Within r²SCAN+SOC, cubic Al₃Ti is found to have a near-Fermi-level density of states (DOS, window half-width ≈ 0.4 eV) of 0.515 states/eV per atom.
The neutral copper vacancy in InCuGa₂O₄ (indium copper gallium oxide) in C2/m, No. 12 (periodic cell with 32 atoms) was studied in DFT-HSE06, where its near-Fermi-level density of states (DOS, window half-width ≈ 0.4 eV) equals 0.092 states/eV per atom.
The neutral hafnium vacancy in Ba₂HfMoO₆ (barium hafnium molybdenum oxide) in Fm3̄m, No. 225 (periodic cell with 40 atoms) was studied in optB88-vdW, where its near-Fermi-level density of states (DOS, window half-width ≈ 0.4 eV) equals 0.192 states/eV per atom, its degree of spin polarisation around EF equals -0.72 %, its total spin magnetic moment of the cell equals 1.025 μ_B and its max. atomic spin moment ms equals 0.404 μ_B.
Within r²SCAN+D3(BJ), the neutral sulfur vacancy (site 4 of 4) in HfZrNb₂S₈ (hafnium zirconium niobium sulfide) in C2/m, No. 12 (periodic cell with 24 atoms) is found to have a near-Fermi-level density of states (DOS, window half-width ≈ 0.4 eV) of 0.521 states/eV per atom.
Within DFT-HSE06, the Sr-Mg-Ag compound Sr₂Mg₃Ag₂ in C2/m, No. 12 is found to have a near-Fermi-level density of states (DOS, window half-width ≈ 0.4 eV) of 0.448 states/eV per atom.
Sn substituting for As in La2AsSe in I41/amd (1 in 8) was studied in DFT (LDA), where its near-Fermi-level density of states (DOS, window half-width ≈ 0.4 eV) equals 0.353 states/eV per atom.
Within LAK, 1T-NbTe₂ is found to have a near-Fermi-level density of states (DOS, window half-width ≈ 0.4 eV) of 0.562 states/eV per atom.
Within optPBE-vdW, a gold substitutional on ruthenium (next to 6 Ru and 8 V) in V-Ru-Zn compound V₂Ru₃Zn in P4/mmm, No. 123 (on 1 of 12 sublattice sites) is found to have a near-Fermi-level density of states (DOS, window half-width ≈ 0.4 eV) of 0.702 states/eV per atom.
Within DFT-r2SCAN, In₆Ag₃Au₃Ni₂Cu in R3, No. 146 is found to have a near-Fermi-level density of states (DOS, window half-width ≈ 0.4 eV) of 0.391 states/eV per atom and a NiAuAgIn₂–CuAuAgIn₂ mixing energy (P3m1 endmembers as reference) of -2.942 meV/atom.
A neutral O vacancy (2-fold site) in a sheet of WMo2O8 (33-atom cell) was studied in AM05, where its near-Fermi-level density of states (DOS, window half-width ≈ 0.4 eV) equals 0.271 states/eV per atom.
Within DFT-r2SCAN, Sc₈Se₃S₄ in C2/m, No. 12 is found to have a near-Fermi-level density of states (DOS, window half-width ≈ 0.4 eV) of 0.514 states/eV per atom.
PdAu2Ag5 in Pbam was studied in DFT-r2SCAN, where its near-Fermi-level density of states (DOS, window half-width ≈ 0.4 eV) equals 0.276 states/eV per atom.
A scandium substitutional on tantalum (site 1 of 2) in TiTa₂NbC₄ (titanium tantalum niobium carbide) in P4mm, No. 99 (on 1 of 8 sublattice sites) was studied in DFT-r2SCAN, where its near-Fermi-level density of states (DOS, window half-width ≈ 0.4 eV) equals 0.284 states/eV per atom.
Within DFT-HSE06, an arsenic substitutional on tin in La-Au-Sn compound La₅AuSn₂ in Pbam, No. 55 (on 1 of 8 sublattice sites) is found to have a near-Fermi-level density of states (DOS, window half-width ≈ 0.4 eV) of 0.736 states/eV per atom.
A neutral Zr vacancy (next to 1 C and 2 O) in Zr4CO in Pnc2 (24-atom cell) was studied in DFT-PBEsol, where its near-Fermi-level density of states (DOS, window half-width ≈ 0.4 eV) equals 0.753 states/eV per atom.
Within WC, KNa₂Ga₃Te₆ (potassium sodium gallium telluride) in C2/m, No. 12 is found to have a near-Fermi-level density of states (DOS, window half-width ≈ 0.4 eV) of 0.355 states/eV per atom.